DFT results

- Si: the Si(001) surface with 2 Sn and 1 H added, structure 36fc47: PBEsol energy from the start 0.33 eV